1. IGZO (InGaZnO4) [P2/m, monoclinic], tungsten replacing indium complexed with the fluorine interstitial (W_In–F_i), Ga and Zn ordered in rows, charge +1, spin 1/2, on the In site with 6 O at a mean 2.19 Å, about Cs symmetry, nucleus: W with 6 O at 1.74 to 2.08 Å, part of the defect and with the most spin: hybrid DFT (HSE06) (remark: transition-metal guests' couplings missed their lab check; sensitive to the k-mesh; much of the isotropic part may be the PAW potential's error; the PAW potential made test molecules' isotropic parts too large; the orbital term is left out, and may be large; the isotropic part lacks core polarization; in a test radical the isotropic part was over 25% off the all-electron value) tungsten-183 isotropic HFCC -138 MHz